Simulation summary

Task: estimate the EV93 result for substitutional selenium on the sulfur site in Cu1 O14 S2 Te2 Y2 [P-1, No. 2] (on 1 of 6 sublattice sites) (remark: doubtful: the run may have ended in a false, metastable or unconverged electronic or spin state).
Answer: total magnetic moment per cell 1.003 Bohr magnetons and highest spin magnetic moment among all atomic sites 0.632 Bohr magnetons

Task: estimate the PBEsol+SOC result for a neutral Al vacancy (site 1 of 4) in InAl2P3 [P3m1] (48-atom cell) (remark: doubtful).
Answer: total magnetic moment per cell 0.993 Bohr magnetons

Task: estimate the DFT-PBEsol result for Rh substituting for Gd (site 1 of 2) in Gd2O3 [Ia-3] (1 in 16).
Answer: total magnetic moment per cell 105 Bohr magnetons and highest spin magnetic moment among all atomic sites 6.847 Bohr magnetons

Task: estimate the DFT-PBEsol result for C substituting for B (5-fold site) in CsB3H8 [Cmcm] (1 in 18).
Answer: total magnetic moment per cell 1 Bohr magnetons and highest spin magnetic moment among all atomic sites 0.088 Bohr magnetons

Task: estimate the DFT-PBEsol result for substitutional iron on the indium site (site 1 of 3) in In7 Te10 [R32, No. 155] (on 1 of 14 sublattice sites) (remark: doubtful: the moment doesn't fit the electron count, so bands are partly filled on this k-mesh).
Answer: total magnetic moment per cell 3.5 Bohr magnetons and highest spin magnetic moment among all atomic sites 2.886 Bohr magnetons

Q: What does DFT-r2SCAN give for substitutional silver on the zirconium site in Ruddlesden-Popper Ba2ZrO4 (on 1 of 5 sublattice sites)?
A: The total magnetic moment per cell is 1 Bohr magnetons and the highest spin magnetic moment among all atomic sites is 0.364 Bohr magnetons.

Q: What does DFT-PBEsol give for a neutral vacant iodine site (next to 1 Mn) in Cs3 I5 Mn1 [I4/mcm, No. 140] (simulation box of 36 atoms)?
A: The total magnetic moment per cell is 19 Bohr magnetons and the highest spin magnetic moment among all atomic sites is 4.267 Bohr magnetons.

Task: estimate the r2SCAN+rVV10 result for a neutral O vacancy (next to 2 Ti) in Ba3Ti2MnO9 [P-3m1] (45-atom cell).
Answer: total magnetic moment per cell 11 Bohr magnetons and highest spin magnetic moment among all atomic sites 3.419 Bohr magnetons